crystal; case; theory; remark; isotropic ¹H hyperfine coupling [MHz]; principal ¹H hyperfine value (smallest in size) [MHz]; principal ¹H hyperfine value (middle in size) [MHz]; principal ¹H hyperfine value (largest in size) [MHz]
amorphous InGaZnO4 (cooled at 3 K/ps); "H atom (neighbours Zn at 1.81 Å (which has 4 O), Zn at 2.13 Å (4 O); nearest O at 2.35 and 2.39 Å) with the most spin in its sphere at interstitial H (charge 0; as H on metal; nearest metals Zn at 1.8 Å, Zn at 2.1 Å, In at 2.6 Å, Zn at 2.8 Å and In at 3.1 Å)"; LAK on r²SCAN geometries; "a learned potential made the glass; the structure isn't a minimum in HSE06; this form is never the stable one in HSE06"; 1056; 1053; 1055; 1060